First-principles data

When In2Ga2AlP5 (R3m) is calculated with r²SCAN, the calculated bandgap is 1.36 eV.
When Zn2MgS3 (P3m1) is calculated with PBE0, the calculated width of the largest electronic gap close to E_F is 4.321 eV and the calculated energy gap between occupied and unoccupied states is 4.321 eV.
When Nb incorporated on the Ti sublattice (Nb_Ti) in ordered Zr0.5Ti0.5O2 (Pmn21) (1 in 4) is calculated with PBE, the a-axis length is 3.963 Å, the unit-cell edge length b is 6.307 Å, the length of lattice vector c is 9.405 Å, the mean dopant-site bond length (CN = 5) is 1.959 Å and the volume change per atom is 1.724 %.
When FeNi (11-20) (R-3m) (7.4 Å film) is calculated with PBEsol, the surface energy is 2.63 J m⁻².